{"compound": "Hg3 Na1", "space_group": "Pm-3m", "method": "DFT (r2SCAN)", "phonon-limited resistivity at 300 K [μΩ cm]": 22.8}
{"compound": "Pt5 Zn3", "space_group": "Cmmm", "method": "DFT (r2SCAN)", "net moment [μB/atom]": 0.00}
{"compound": "As1 O3 Tl1", "space_group": "Pma2", "method": "hybrid DFT (HSE06)", "volume [Å³/atom]": 19.1}
{"compound": "MgCoSi2", "space_group": "Cmcm", "method": "DFT (PBE)", "energy of formation [eV/atom]": -0.36}